At the HSE06@PBE level, the (010) face of AlTaO4 (aluminum tantalate) in No. 60 (11.3 Å thin film) shows a calculated band gap of 5.32 eV.

At the DFT (PBE) level, the (001) surface of Ni2Cu3 in Immm (6.3 Å film) shows a calculated band gap of 0.00 eV.